formula & symmetry & system & method & remark & result \\
\hline
hydroxylated α-cristobalite SiO2(101) (single silanols, 4.9 OH/nm²) & - & C atom (in C4H13MoN2O; bonded to 3 H and N; one of 4 alike) of the adsorbed product of the step O-Mo(NMe2)3* + H2O → O-Mo(NMe2)2(OH)* + HNMe2 (earlier: Mo(NMe2)4 binds at O-H and loses NMe2 as HNMe2), adsorbed at a surface density of 0.61 × 10¹⁴ per cm² & r²SCAN ΔSCF on r²SCAN+rVV10 geometries & not checked against measurements; not fully relaxed in its magnetic state; the product may have lower forms & C 1s chemical shift of binding energy relative to C bonded to 3 H and N in free-molecule Mo(NMe2)4 0.42 eV; initial-state part of the C 1s shift (relative to C bonded to 3 H and N in gaseous Mo(NMe2)4) 0.85 eV; final-state (screening) part of the C 1s shift (relative to C bonded to 3 H and N in gaseous Mo(NMe2)4) -0.43 eV \\
monoclinic HfO2 & P21/c & Si on Hf's site next to interstitial Cu, charge +2, spin 1/2, about C1 symmetry, nucleus: O with 1 Cu at 1.92 Å and 3 Hf at 2.13 to 2.17 Å, 1.92 Å from the atom with the most spin & r²SCAN on HSE06 geometries & in a test radical the isotropic part was over 25% off the all-electron value & isotropic hyperfine interaction with the oxygen-17 nucleus -30.1 MHz; anisotropic ¹⁷O hyperfine coupling constant b (A∥ = a + 2b) -15.3 MHz \\
near-interface H interstitial in the o-Hf0.5Zr0.5O2(100)/a-SiO2 stack & - & at a depth of 2.3 Å inside orthorhombic Hf0.5Zr0.5O2 measured from interface 1, with 1 O bond(s) in the +1 charge state and 1 Si bond(s) in the -1 charge state & HSE06 & one site in one model; the H stays a proton, with its electrons on the stack's own atoms; this method missed its lab check & Fermi-contact term A_iso for Zr-91, atom of highest spin density, q = 0 86.4 MHz \\
amorphous indium zinc oxide with an atomic In:Zn ratio of 1:2 & - & Zn atom (bonded to 4 O; 3.13 Å from the defect) at an O vacancy holding two H (charge 0; as two H on metals; the missing O was bonded to 1 In and 3 Zn; nearest metals Zn at 1.9 Å, Zn at 2.0 Å, In at 2.1 Å, Zn at 2.7 Å and Zn at 2.9 Å) & r2SCAN & not checked against measurements; a learned potential made the glass; with the core hole its sign may differ & Zn 1s binding energy shift without final-state effects, relative to the Zn average in the defect-free film -0.01 eV; Zn 1s binding energy shift in the initial-state approximation, relative to the same atom without the defect 0.12 eV \\
zinc-blende AlP & - & silicon interstitial, charge state +2 & HSE06 (partly with r²SCAN force constants) + T-matrix & not checked against measurements; the defect's scattering is probably a little low; a charged defect's resonance can depend on the cell's size; rough, as an atom is too loosely held to be harmonic & lowest resonant phonon-scattering frequency, sharp or broad, from the scattering phase shifts 1.3 THz \\
alpha-Al2O3 & R-3c & rhenium-for-aluminum substitution, lowest-energy configuration for each charge state & DD-r²SCAN & not checked against measurements & defect relaxation volume in charge state -1 at EF = E_VBM 10.3 Å3; defect relaxation volume in charge state -1 at EF = E_CBM 2.2 Å3 \\
In-Ga-Zn oxide (amorphous, 1:4:1 metal atomic ratio) & - & O atom (of those within 4 Å) whose 1s level changes most at an O vacancy holding one H (charge -1; with two electrons trapped on metals) & HSE06 ΔSCF on r²SCAN geometries & not checked against measurements; a learned potential made the glass; some sites may ionize in a larger cell; some sites include a lasting rearrangement of the glass; most sites are probably less stable than at charge +1 & O 1s binding energy shift scatter (1σ, 26 sites) 0.53 eV \\
Br/Si(001)-(2×1) & - & neutral Te atom on Si's site, 2.36 nm² surface cell & HSE06-D3(BJ)//r²SCAN+rVV10 & r2SCAN+rVV10 missed its lab check; includes a rearrangement of the surface; its electronic state is in doubt & energy change on moving the atom from the ninth to the third layer, beneath a dimer row -0.30 eV \\